First-principles data

1. SiO<sub>2</sub>(101) surface (α-cristobalite) bearing 4.9 OH/nm² as single silanols, reaction Hf-O-H* + HfCl4 → Hf-O-HfCl3* + HCl (next cycle's ligand exchange; following O-H* + HfCl4 → O-HfCl3* + HCl and then O-HfCl3* + H2O → O-HfCl2(OH)* + HCl and then O-HfCl2(OH)* + H2O → O-HfCl(OH)2* + HCl and then O-HfCl(OH)2* + H2O → O-Hf(OH)3* + HCl; the grafted Hf is bonded to one O and one OH of the surface), surface supercell of 1.63 nm²: r2SCAN+rVV10 q<sub>B</sub>(reacting O, TS) -1.30 e, q<sub>B</sub>(reacting H, TS) 0.40 e, q<sub>B</sub>(reacting Hf, TS) 2.54 e, q<sub>B</sub>(reacting Cl, TS) -0.39 e